Calculated properties

Crystal & Symmetry & Theory & Remark & Magnetization M [Bohr magnetons per atom] \\
\hline
Pr3SbO3 & C2/m & r2SCAN+rVV10 & 4f moments left out & 0.00 \\